At the PBE0-D3(BJ)//ωB97X-D3(BJ) level, the loss of Cl⁻ from HfCl₂(NH₂) on gas-phase electron attachment to leave neutral HfCl(NH₂) (remark: not checked against measurements; the spin-orbit correction may lower a closed shell slightly too much) shows a thermochemical threshold energy at 0 K of 1.78 eV.